Computed values

Q: What does r2SCAN give for BPO3 (R3)?
A: The formation energy from the elements is -2.13 eV atom⁻¹.

Q: What does r2SCAN give for YSc2O4 (Cmcm)?
A: The phonon-limited resistivity at 300 K along the most conductive direction (r2SCAN, with any spin-orbit correction) is 25.93 μΩ-cm.

Q: What does r²SCAN+rVV10 give for GeS2 (P42/nmc)?
A: The static ε_r is 8.5.

Q: What does r2SCAN give for ZrTiOs2 (Fm-3m)?
A: The cell volume per atom is 16.1 A^3/atom.

Q: What does anisotropic Eliashberg theory in r²SCAN give for Ta2Tc5Ge2 (P3m1)?
A: The anisotropic Eliashberg T_c (r2SCAN) is 0.0 K.

Task: estimate the r2SCAN result for Mg3BN3 (P4/mmm).
Answer: crystal density 2.80 g/cm^3, formation energy with respect to competing phases 65 meV per atom and cohesive energy per atom 4.66 eV atom⁻¹
When Mg3BN3 (tetragonal, high-pressure phase) is measured, the density is 2.75 g/cm³.

Q: What does r²SCANh give for WSc2O6 (P2/c)?
A: The static ε_r is 27.5.

Task: estimate the r2SCAN result for the (11-20) surface of CdAl2O4 (R-3).
Answer: IP 6.03 eV

Task: estimate the r2SCAN result for Bi3FeMn5Sb3 (R3).
Answer: cell volume per atom 22.5 A^3/atom

Task: estimate the a thermal average over PBEsol's bands (fitted to HSE06's, with spin-orbit coupling) result for Bi2OSe2 (P4/nmm) (carriers: holes).
Answer: hole transport effective mass m*_σ from HSE06 bands 0.322 m0

Q: What does Meep, on r²SCAN+rVV10 with the gap of HSE06 give for Pt2ThSe4 (I41/a)?
A: The extinction ratio of the wire-grid polariser at a wavelength of 248 nm is 49.9 dB and the optical transmission through the wire-grid polarizer (WGP) at 248 nm is 40 %.

Q: What does r2SCAN give for Mo3Al2O12 (Ia-3d)?
A: The formation energy from the elements is -2.38 eV atom⁻¹.